Na2KP (Pmmn), F(i)^{0}, calculated in a cell of 32 atoms
functional: DFT (r2SCAN)
remark: doubtful
net spin moment of the cell: 0.999 μB

ilmenite-type TiNiO3, Au(Ti), 1-in-8 replacement
functional: mTASK
remark: doubtful: the run may have ended in a false, metastable or unconverged electronic or spin state
net spin moment of the cell: 17 μB

RhYF6 (R-3), Vac(Rh)^{0}, calculated in a cell of 32 atoms
functional: DFT-PBEsol
net spin moment of the cell: 3 μB
largest spin moment on one atom: 0.507 μB

In2S3 (R-3c), Ti substituting for In, 1 in 16
functional: DFT (LDA)
net spin moment of the cell: 0.926 μB
largest spin moment on one atom: 0.760 μB

Li2KSb (R3m), Sn(Sb), 1-in-8 replacement
functional: hybrid DFT (HSE06)
remark: doubtful
net spin moment of the cell: 0.000 μB
largest spin moment on one atom: 0.000 μB

NiTe2V2O10 (P-1), Va(O)^{0} (next to 1 Te and 2 V), calculated in a cell of 30 atoms
functional: DFT-PBEsol
net spin moment of the cell: 4 μB
largest spin moment on one atom: 1.460 μB

RbEuAsS3 (P21/c), Na substituting for Rb, 1 in 4
functional: DFT (r2SCAN)
net spin moment of the cell: 28 μB
largest spin moment on one atom: 6.528 μB

NbBr2I2 (Immm), Se(I) (site 1 of 2), 1-in-16 replacement
functional: r2SCAN+rVV10
net spin moment of the cell: 1 μB
largest spin moment on one atom: 0.362 μB

Zn3Mg2Se3Te2 (Cm), Vac(Zn)^{0} (site 3 of 3), calculated in a cell of 30 atoms
functional: DD-RSH-CAM
remark: doubtful
net spin moment of the cell: 0.000 μB

CoB2SnO6 (R-3), F substituting for O, 1 in 18
functional: DFT-PBEsol
net spin moment of the cell: 8 μB
largest spin moment on one atom: 2.390 μB

Sn2TiO6 (P42/mnm), F(O) (site 2 of 2), 1-in-24 replacement
functional: r2SCAN+D3(BJ)-ATM
net spin moment of the cell: 1 μB
largest spin moment on one atom: 0.229 μB

orthorhombic ZnSiN2 (Pna21), Nb(Si), 1-in-8 replacement
functional: r2SCAN+rVV10
net spin moment of the cell: 1 μB
largest spin moment on one atom: 0.488 μB

NiPdF6 (R-3), Pt(Ni), 1-in-4 replacement
functional: r2SCAN+rVV10
net spin moment of the cell: 4 μB
largest spin moment on one atom: 1.772 μB

Sc3LaO6 (R3), Vac(La)^{0}, calculated in a cell of 40 atoms
functional: DFT-PBEsol
net spin moment of the cell: 3 μB
largest spin moment on one atom: 0.301 μB

Mn2MgP2O8F2 (P-1), Si(P), 1-in-4 replacement
functional: r2SCAN+rVV10
net spin moment of the cell: 1 μB
largest spin moment on one atom: 3.404 μB

AuRb5O2Po (P4/mmm), Vac(Rb)^{0} (10-fold site), calculated in a cell of 36 atoms
functional: r2SCAN+D3(BJ)
net spin moment of the cell: 1 μB
largest spin moment on one atom: 0.114 μB